Computed values

r²SCAN gives an O atom (neighbours Ga at 2.02 Å (which has 5 O), Ga at 2.02 Å (5 O), In at 2.11 Å (5 O), In at 2.36 Å (6 O); 3.03 Å from the defect) at an O vacancy (charge 0; the missing O was bonded to 2 In and 2 Ga; nearest metals In at 1.8 Å, Ga at 1.8 Å, In at 2.1 Å, Ga at 2.3 Å and Ga at 3.7 Å) in a-InGaO (In:Ga = 2:1) (remark: not checked against measurements; a learned potential made the glass; with the core hole its sign may differ) an initial-state O 1s binding energy relative to the average for oxygen in the defect-free film of 0.16 eV and an O 1s binding energy shift in the initial-state approximation, relative to the same atom without the defect of 0.63 eV.

r²SCAN predicts that an O atom (bonded to 1 Ga and 3 Zn; 3.94 Å from the defect) at interstitial H (charge -1; as a hydroxyl; nearest metals Zn at 2.3 Å, Zn at 2.3 Å, Ga at 2.4 Å, Zn at 2.4 Å and Zn at 2.6 Å) in amorphous Ga-Zn oxide (Ga:Zn = 1:5) (remark: not checked against measurements; a learned potential made the glass; it may ionize in a larger cell; metals trap two of the electrons, and in HSE06 such forms are almost never as stable as charge +1; without the cell's charged background, about 0.2 eV higher per unit of positive charge; with the core hole its sign may differ) has an initial-state O 1s binding energy relative to the average for oxygen in the defect-free film of -0.16 eV and an O 1s binding energy shift in the initial-state approximation, relative to the same atom without the defect of -0.02 eV.

r²SCAN gives an O atom (bonded to 1 In, 1 Ga and 1 Zn; 3.13 Å from the defect) at an O vacancy holding two H (charge +2; as one H on metal and a hydroxyl; the missing O was bonded to 2 In, 1 Ga and 1 Zn; nearest metals Zn at 2.0 Å, In at 2.2 Å, In at 2.3 Å, Ga at 2.5 Å and In at 3.4 Å) in amorphous oxide with a metal composition of In:Ga:Zn = 1:2:1 (remark: not checked against measurements; a learned potential made the glass; without the cell's charged background, about 0.2 eV higher per unit of positive charge; with the core hole its sign may differ) an initial-state O 1s binding energy relative to the average for oxygen in the defect-free film of -0.21 eV and an O 1s binding energy shift in the initial-state approximation, relative to the same atom without the defect of 0.06 eV.

r²SCAN gives an O atom (bonded to 3 In and 1 Ga; to 2 In and 1 Ga without the defect; 2.39 Å from the defect) at interstitial H (charge -1; as H on metal; nearest metals Ga at 1.8 Å, In at 2.1 Å, In at 2.3 Å, In at 3.0 Å and Ga at 3.3 Å) in a-InGaO (In:Ga = 1:1) (remark: not checked against measurements; a learned potential made the glass; usually not the lowest form at this charge; without the cell's charged background, about 0.2 eV higher per unit of positive charge; with the core hole its sign may differ) an initial-state O 1s binding energy relative to the average for oxygen in the defect-free film of -0.24 eV and an O 1s binding energy shift in the initial-state approximation, relative to the same atom without the defect of -0.31 eV.

r²SCAN gives an O atom (bonded to 4 Zn; 3.79 Å from the defect) at an O vacancy (charge 0; the missing O was bonded to 1 Ga and 2 Zn; nearest metals Zn at 1.3 Å, Ga at 1.6 Å, Zn at 2.2 Å, Zn at 3.4 Å and Ga at 3.4 Å) in a-GaZnO (Ga:Zn = 1:2) (remark: not checked against measurements; a learned potential made the glass; with the core hole its sign may differ) an initial-state O 1s binding energy relative to the average for oxygen in the defect-free film of 0.30 eV and an O 1s binding energy shift in the initial-state approximation, relative to the same atom without the defect of 0.12 eV.

r²SCAN gives an O atom (neighbours In at 2.05 Å (which has 5 O), In at 2.09 Å (5 O), In at 2.19 Å (5 O); 2.44 Å from the defect) at interstitial H (charge -1; as H on metal; nearest metals In at 1.8 Å, In at 1.9 Å, In at 2.9 Å, In at 3.2 Å and In at 3.3 Å) in a-InGaO (In:Ga = 3:1) (remark: not checked against measurements; a learned potential made the glass; usually not the lowest form at this charge; without the cell's charged background, about 0.2 eV higher per unit of positive charge; with the core hole its sign may differ) an initial-state O 1s binding energy relative to the average for oxygen in the defect-free film of -0.62 eV and an O 1s binding energy shift in the initial-state approximation, relative to the same atom without the defect of -0.30 eV.

r²SCAN predicts that an O atom (bonded to 3 Ga; 3.93 Å from the defect) at interstitial H (charge +1; as a hydroxyl; nearest metals Ga at 2.4 Å, Ga at 2.4 Å, Ga at 2.8 Å, Zn at 2.9 Å and Ga at 3.0 Å) in a-GaZnO (Ga:Zn = 5:1) (remark: not checked against measurements; a learned potential made the glass; without the cell's charged background, about 0.2 eV higher per unit of positive charge; with the core hole its sign may differ) has an initial-state O 1s binding energy relative to the average for oxygen in the defect-free film of 0.88 eV and an O 1s binding energy shift in the initial-state approximation, relative to the same atom without the defect of 0.27 eV.

r²SCAN gives an O atom (bonded to 2 In and 2 Ga; 3.06 Å from the defect) at an O vacancy holding one H (charge +1; as H on metal; the missing O was bonded to 2 Ga and 1 Zn; nearest metals Ga at 1.9 Å, Ga at 1.9 Å, Zn at 2.3 Å, Zn at 3.6 Å and Zn at 3.7 Å) in amorphous oxide with a metal composition of In:Ga:Zn = 1:4:1 (remark: not checked against measurements; a learned potential made the glass; without the cell's charged background, about 0.2 eV higher per unit of positive charge; with the core hole its sign may differ) an initial-state O 1s binding energy relative to the average for oxygen in the defect-free film of 0.85 eV and an O 1s binding energy shift in the initial-state approximation, relative to the same atom without the defect of 0.21 eV.

r²SCAN predicts that an O atom (neighbours Ga at 1.85 Å (which has 4 O), Ga at 1.86 Å (4 O), In at 2.18 Å (6 O)) in a-InGaO (In:Ga = 1:5) (defect-free, quenched sample 6) (remark: not checked against measurements; a learned potential made the glass) has an initial-state O 1s binding energy relative to the average for oxygen in the defect-free film of -0.31 eV.

r²SCAN gives an O atom (neighbours Ga at 1.89 Å (which has 3 O), Ga at 1.89 Å (4 O), Zn at 1.95 Å (4 O); 3.06 Å from the defect) at an O vacancy (charge 0; the missing O was bonded to 3 Ga; nearest metals Ga at 1.3 Å, Ga at 1.8 Å, Ga at 2.9 Å, Zn at 3.4 Å and Ga at 3.5 Å) in a-GaZnO (Ga:Zn = 2:1) (remark: not checked against measurements; a learned potential made the glass; includes a lasting rearrangement of the glass; with the core hole its sign may differ) an initial-state O 1s binding energy relative to the average for oxygen in the defect-free film of -0.31 eV and an O 1s binding energy shift in the initial-state approximation, relative to the same atom without the defect of -0.64 eV.

r²SCAN predicts that an O atom (bonded to 2 In and 1 Ga; to 2 In, 1 Ga and 1 Zn without the defect; 3.17 Å from the defect) at an O vacancy with one H 4.1 Å away (charge +1; as H on metal; the missing O was bonded to 2 Ga and 1 Zn; the metals nearest to the vacant site are Zn at 2.0 Å, Ga at 2.5 Å, Ga at 3.3 Å, In at 3.6 Å and In at 3.7 Å) in low-density a-InGaZnO4 model with ρ = 4.75 g·cm⁻³ (remark: not checked against measurements; a learned potential made the glass; includes a lasting rearrangement of the glass; without the cell's charged background, about 0.2 eV higher per unit of positive charge; with the core hole its sign may differ) has an initial-state O 1s binding energy relative to the average for oxygen in the defect-free film of 0.52 eV and an O 1s binding energy shift in the initial-state approximation, relative to the same atom without the defect of -0.33 eV.

r²SCAN predicts that an O atom (bonded to 4 Zn; 2.78 Å from the defect) at an O vacancy (charge 0; the missing O was bonded to 1 In and 3 Zn; nearest metals Zn at 1.6 Å, Zn at 2.1 Å, Zn at 2.3 Å, In at 2.6 Å and Zn at 3.3 Å) in amorphous In-Zn oxide (In:Zn = 1:5) (remark: not checked against measurements; a learned potential made the glass; with the core hole its sign may differ) has an initial-state O 1s binding energy relative to the average for oxygen in the defect-free film of 0.32 eV and an O 1s binding energy shift in the initial-state approximation, relative to the same atom without the defect of 0.28 eV.

r²SCAN gives an O atom (bonded to 1 In and 3 Zn; 3.01 Å from the defect) at an O vacancy (charge +2; the missing O was bonded to 2 In and 1 Zn; nearest metals In at 2.4 Å, In at 2.4 Å, Zn at 2.7 Å, Zn at 3.0 Å and Zn at 3.4 Å) in a-InZnO (In:Zn = 1:3) (remark: not checked against measurements; a learned potential made the glass; without the cell's charged background, about 0.2 eV higher per unit of positive charge; with the core hole its sign may differ) an initial-state O 1s binding energy relative to the average for oxygen in the defect-free film of 0.20 eV and an O 1s binding energy shift in the initial-state approximation, relative to the same atom without the defect of -0.01 eV.

r²SCAN gives an O atom (bonded to 2 Ga and 1 Zn; 2.77 Å from the defect) at interstitial H (charge -1; as a hydroxyl; nearest metals Zn at 2.4 Å, Zn at 2.4 Å, Ga at 2.6 Å, In at 2.7 Å and Ga at 3.0 Å) in amorphous In-Ga-Zn oxide (In:Ga:Zn = 1:3:6) (remark: not checked against measurements; a learned potential made the glass; metals trap two of the electrons, and in HSE06 such forms are almost never as stable as charge +1; includes a lasting rearrangement of the glass; without the cell's charged background, about 0.2 eV higher per unit of positive charge; with the core hole its sign may differ) an initial-state O 1s binding energy relative to the average for oxygen in the defect-free film of 0.11 eV and an O 1s binding energy shift in the initial-state approximation, relative to the same atom without the defect of -0.30 eV.

r²SCAN predicts that an O atom (bonded to 4 In; 3.42 Å from the defect) at an O vacancy (charge +2; the missing O was bonded to 4 In; nearest metals In at 1.8 Å, In at 2.4 Å, In at 2.9 Å, In at 3.0 Å and Zn at 3.2 Å) in amorphous In-Zn oxide (In:Zn = 5:1) (remark: not checked against measurements; a learned potential made the glass; without the cell's charged background, about 0.2 eV higher per unit of positive charge; with the core hole its sign may differ) has an initial-state O 1s binding energy relative to the average for oxygen in the defect-free film of 0.07 eV and an O 1s binding energy shift in the initial-state approximation, relative to the same atom without the defect of -0.28 eV.

r²SCAN gives an O atom (bonded to 4 In; 3.08 Å from the defect) at interstitial H (charge -1; as H on metal; nearest metals In at 1.8 Å, In at 2.6 Å, In at 2.9 Å, In at 3.0 Å and In at 3.1 Å) in amorphous In-Ga-Zn oxide (In:Ga:Zn = 10:1:1) (remark: not checked against measurements; a learned potential made the glass; the structure isn't a minimum in HSE06; usually not the lowest form at this charge; without the cell's charged background, about 0.2 eV higher per unit of positive charge; with the core hole its sign may differ) an initial-state O 1s binding energy relative to the average for oxygen in the defect-free film of -0.19 eV and an O 1s binding energy shift in the initial-state approximation, relative to the same atom without the defect of -0.27 eV.

r²SCAN predicts that an O atom (bonded to 1 In and 2 Zn; 2.78 Å from the defect) at two interstitial H from a split H2 (charge 0; as one H on metal and a hydroxyl; the metals nearest to either H are Zn at 1.7 Å, Zn at 2.0 Å, In at 2.5 Å, In at 2.6 Å and In at 2.6 Å) in amorphous oxide with a metal composition of In:Ga:Zn = 5:1:3 (remark: not checked against measurements; a learned potential made the glass; with the core hole its sign may differ) has an initial-state O 1s binding energy relative to the average for oxygen in the defect-free film of -0.04 eV and an O 1s binding energy shift in the initial-state approximation, relative to the same atom without the defect of -0.05 eV.

r²SCAN gives an O atom (bonded to 1 Ga and 2 Zn; 2.72 Å from the defect) at interstitial H (charge -1; as H on metal; nearest metals Zn at 1.7 Å, Zn at 1.7 Å, Ga at 3.1 Å, Ga at 3.2 Å and Ga at 3.4 Å) in a-GaZnO (Ga:Zn = 1:1) (remark: not checked against measurements; a learned potential made the glass; usually not the lowest form at this charge; without the cell's charged background, about 0.2 eV higher per unit of positive charge; with the core hole its sign may differ) an initial-state O 1s binding energy relative to the average for oxygen in the defect-free film of -0.58 eV and an O 1s binding energy shift in the initial-state approximation, relative to the same atom without the defect of -0.40 eV.

r²SCAN predicts that an O atom (bonded to 2 Ga and 1 Zn; 3.44 Å from the defect) at interstitial H (charge -1; as H on metal; nearest metals Zn at 1.6 Å, Zn at 1.9 Å, Ga at 2.5 Å, Zn at 2.6 Å and Ga at 3.0 Å) in amorphous oxide with a metal composition of In:Ga:Zn = 1:1:2 (remark: not checked against measurements; a learned potential made the glass; usually not the lowest form at this charge; without the cell's charged background, about 0.2 eV higher per unit of positive charge; with the core hole its sign may differ) has an initial-state O 1s binding energy relative to the average for oxygen in the defect-free film of -0.04 eV and an O 1s binding energy shift in the initial-state approximation, relative to the same atom without the defect of -0.05 eV.

r²SCAN predicts that an O atom (bonded to 2 In and 1 Ga; 2.97 Å from the defect) at an O vacancy holding two H (charge 0; as two H on metals; the missing O was bonded to 2 In and 2 Ga; nearest metals Ga at 2.2 Å, In at 2.3 Å, In at 2.4 Å, Ga at 2.5 Å and In at 3.4 Å) in amorphous oxide with a metal composition of In:Ga:Zn = 2:3:1 (remark: not checked against measurements; a learned potential made the glass; with the core hole its sign may differ) has an initial-state O 1s binding energy relative to the average for oxygen in the defect-free film of -0.51 eV and an O 1s binding energy shift in the initial-state approximation, relative to the same atom without the defect of -0.13 eV.

r²SCAN predicts that an O atom (neighbours Ga at 1.89 Å (which has 4 O), In at 2.06 Å (5 O), In at 2.16 Å (6 O)) in amorphous oxide with a metal composition of In:Ga:Zn = 3:2:1 (defect-free, quenched sample 8) (remark: not checked against measurements; a learned potential made the glass) has an initial-state O 1s binding energy relative to the average for oxygen in the defect-free film of 0.34 eV.

r²SCAN predicts that an O atom (bonded to 1 In and 3 Zn; 3.09 Å from the defect) at interstitial H (charge +1; as a hydroxyl; nearest metals Zn at 2.3 Å, In at 2.7 Å, Zn at 2.8 Å, In at 2.9 Å and Zn at 3.0 Å) in amorphous In-Zn oxide (In:Zn = 1:2) (remark: not checked against measurements; a learned potential made the glass; includes a lasting rearrangement of the glass; without the cell's charged background, about 0.2 eV higher per unit of positive charge; with the core hole its sign may differ) has an initial-state O 1s binding energy relative to the average for oxygen in the defect-free film of 0.04 eV and an O 1s binding energy shift in the initial-state approximation, relative to the same atom without the defect of -0.42 eV.

r²SCAN gives an O atom (neighbours Zn at 1.85 Å (which has 3 O), Zn at 2.01 Å (4 O), Zn at 2.07 Å (4 O), In at 2.09 Å (5 O); 3.67 Å from the defect) at an O vacancy (charge +2; the missing O was bonded to 1 In and 2 Zn; nearest metals Zn at 2.0 Å, In at 2.1 Å, Zn at 2.4 Å, Zn at 3.4 Å and Zn at 3.4 Å) in amorphous In-Zn oxide (In:Zn = 1:1) (remark: not checked against measurements; a learned potential made the glass; includes a lasting rearrangement of the glass; without the cell's charged background, about 0.2 eV higher per unit of positive charge; with the core hole its sign may differ) an initial-state O 1s binding energy relative to the average for oxygen in the defect-free film of 0.59 eV and an O 1s binding energy shift in the initial-state approximation, relative to the same atom without the defect of 0.51 eV.

r²SCAN gives an O atom (bonded to 3 Ga; 2.99 Å from the defect) at interstitial H (charge +1; as a hydroxyl; nearest metals Ga at 2.3 Å, In at 2.7 Å, Ga at 3.1 Å, In at 3.3 Å and Ga at 3.3 Å) in a-InGaO (In:Ga = 1:2) (remark: not checked against measurements; a learned potential made the glass; without the cell's charged background, about 0.2 eV higher per unit of positive charge; with the core hole its sign may differ) an initial-state O 1s binding energy relative to the average for oxygen in the defect-free film of -0.12 eV and an O 1s binding energy shift in the initial-state approximation, relative to the same atom without the defect of 0.14 eV.